The recoil ejection of Br from the surface of initially bare monoclinic HfO2(-111), then modified (O replaced by 2 Br: 3.1 per nm²) (kick along the outward normal to the Br atom, which has 1 Br-Hf bond to the surface and is outermost, 1.31 nm² cell at 0 K) was studied in r2SCAN molecular dynamics (remark: not checked against measurements; the fragment may still share charge with the slab where its flight was stopped), where its minimum recoil kinetic energy needed to escape the surface equals 4.82 eV and its recoil threshold energy normalised by the frozen-atom removal energy equals 0.98. The recoil ejection of F from the surface of initially bare α-quartz SiO2(0001), closed by siloxane bridges, then modified (added HF: 0.7 per nm²) (1.44 nm² slab at 0 K, outermost F launched along the outward normal, 1 bond to substrate Si) was studied in r2SCAN molecular dynamics (remark: not checked against measurements), where its minimum recoil kinetic energy needed to escape the surface equals 8.13 eV and its recoil threshold energy normalised by the frozen-atom removal energy equals 1.15. Within r2SCAN molecular dynamics, the recoil ejection of Cl from the surface of Cl-terminated Si$_{0.5}$Ge$_{0.5}$(100)-(2×1) (one Cl per dimer atom) (PKA: Cl with 1 Cl–Si bond to the surface, depth from topmost atom: 0.11 Å, direction: outward normal, cell: 1.22 nm², temperature: 0 K) (remark: not checked against measurements) is found to have a minimum recoil kinetic energy needed to escape the surface of 5.14 eV and a recoil threshold energy normalised by the frozen-atom removal energy of 1.26. Within r2SCAN molecular dynamics, the recoil ejection of SiF3 from the surface of Si(100)(2×1) with H–Si–Si–H dimers after taking up 3.4 × 10¹⁴ HF/cm² (SiF$_3$ recoiling as a unit along the outward normal, bound to the surface by 1 Si–Si bond, its Si initially 1.08 Å below the uppermost atom, 1.18 nm² supercell at 0 K) (remark: this method missed its lab check on differences between elements' cohesive energies; the threshold for a recoil of one of its atoms alone could be quite different) is found to have a minimum recoil kinetic energy needed to escape the surface of 4.65 eV and a recoil threshold energy normalised by the frozen-atom removal energy of 1.45. The recoil ejection of Al from the surface of clean Al(100) (kick along the outward normal to the Al atom, which has 8 Al-Al bonds to the surface and is outermost, 1.27 nm² cell at 0 K) was studied in r2SCAN molecular dynamics (remark: this method missed its lab check on differences between elements' cohesive energies), where its minimum recoil kinetic energy needed to escape the surface equals 4.33 eV and its recoil threshold energy normalised by the frozen-atom removal energy equals 1.03. Within r2SCAN molecular dynamics, the recoil ejection of C from the surface of bare 4H-SiC(11-20) (outermost C atom with 3 C-Si bonds to the surface, recoil along the outward surface normal, 1.07 nm² cell, 0 K) (remark: not checked against measurements) is found to have a minimum recoil kinetic energy needed to escape the surface of 10.7 eV and a recoil threshold energy normalised by the frozen-atom removal energy of 1.16. The recoil ejection of OH from the surface of amorphous Si2N2O with 1.7 NH2, 3.4 OH and 3.4 NH per nm² (entire OH fragment knocked perpendicularly away from the surface, initially held by 1 O–Si bond with its O atom 1.02 Å lower than the highest atom, lateral cell area 1.18 nm², 0 K) was studied in r2SCAN molecular dynamics (remark: not checked against measurements; a learned potential made the glass; the threshold for a recoil of one of its atoms alone could be quite different), where its minimum recoil kinetic energy needed to escape the surface equals 7.38 eV and its recoil threshold energy normalised by the frozen-atom removal energy equals 1.23. The recoil ejection of F from the surface of initially adsorbate-free Cu(111) slab with F added at an areal density of 4.6 nm⁻² (outermost F atom with 3 F-Cu bonds to the surface, recoil along the outward surface normal, 0.66 nm² cell, 0 K) was studied in r2SCAN molecular dynamics (remark: this method missed its lab check on differences between elements' cohesive energies; the fragment may still share charge with the slab where its flight was stopped), where its minimum recoil kinetic energy needed to escape the surface equals 4.16 eV and its recoil threshold energy normalised by the frozen-atom removal energy equals 1.03. Within r2SCAN molecular dynamics, the recoil ejection of NH4 from the surface of rearranged form of amorphous Si3N4 with NH2 and NH, then modified (added HCl: 5.2 per nm²) (kick along the outward normal to the group NH4 as a whole, which has no covalent bonds to the surface and whose N lies 1.01 Å below the highest atom, 1.16 nm² cell at 0 K) (remark: not checked against measurements; it's an ion on the surface but leaves neutral, so this includes moving an electron; a learned potential made the glass; the threshold for a recoil of one of its atoms alone could be quite different) is found to have a minimum recoil kinetic energy needed to escape the surface of 5.75 eV and a recoil threshold energy normalised by the frozen-atom removal energy of 1.06. The recoil ejection of Cl from the surface of initially bare TiN(100), then modified (N replaced by 3 Cl: 1.4 per nm²) (PKA: Cl with 4 Cl–Ti bonds to the surface, depth from topmost atom: 0.95 Å, direction: outward normal, cell: 0.71 nm², temperature: 0 K) was studied in r2SCAN molecular dynamics (remark: not checked against measurements; the fragment may still share charge with the slab where its flight was stopped), where its minimum recoil kinetic energy needed to escape the surface equals 4.71 eV and its recoil threshold energy normalised by the frozen-atom removal energy equals 1.03. Within r2SCAN molecular dynamics, the recoil ejection of N from the surface of bare AlN(10-10) slab (outermost N atom with 3 N-Al bonds to the surface, recoil along the outward surface normal, 0.93 nm² cell, 0 K) (remark: not checked against measurements) is found to have a minimum recoil kinetic energy needed to escape the surface of 10.8 eV and a recoil threshold energy normalised by the frozen-atom removal energy of 1.20.